Computed values

orthorhombic silver indium sulfide, point defect Cᵢ by r2SCAN, against HSE06's band edges → donor ionization energy ΔED from the conduction band edge 0.97 eV, min(ET − EV, EC − ET) for the deepest defect level 0.64 eV